Simulation summary

a-HfO2 with a surface OH coverage of 6.7 per nm², reaction Hf(NEtMe)4 → HfC12H32N4(H)* (in which the surface's O-H bond parts, with what it took from the surface in brackets; Hf(NEtMe)4 = tetrakis(ethylmethylamido)hafnium) at a full inhibitor layer of butanethiol (bound by BuSH + OH* → C4H9S* + H2O; 3.3 per nm²), less one molecule per cell,, 1.19 nm² surface unit cell, gas-phase pressure of 10 Pa
functional: transition-state theory on ωB97M-V//r²SCAN+rVV10
remark: not checked against measurements; from a constrained structure, not a true saddle; one patch of a glass that a learned potential made; with estimated vibrations
log10 of the rate constant of the reaction from the adsorbed state in s⁻¹ (250 °C): 8.7